First-principles data

formula, case, method, remark, "relative free energy of the second transition structure (H transfer) at 25 °C, with the sum of the isolated reactants set to zero [kJ/mol]"
aqueous cleavage of the Si-O bond of Si(CH(CH3)2)(OH)2-OSiH3 (a cluster model of a low-k film or a silane's monolayer) by HF, "3 additional explicit H₂O, etchant at 1 mol L⁻¹, associative reaction path", ωB97M-V/SMD//B3LYP-D4, "this method missed its lab check; in ωB97M-V/SMD it lies below a neighboring minimum, so is no barrier from that side", 54.6